Calculated properties

HSE06 hybrid DFT gives a Si atom (bonded to 1 H at 1.49 Å and 4 O at 1.67 to 1.75 Å; bonded to the added H; 3.5 Å into the amorphous SiO2 from the interface) at interstitial H (charge -1; 3.5 Å into the amorphous SiO2 from the interface) in a stack of 4H-SiC(11$\bar{2}$0) surface covered with nitrided SiO$_{2}$ (remark: one small model of the interface) an intrinsic-atomic-orbital (IAO) charge of Si (ground state) of 1.53 e.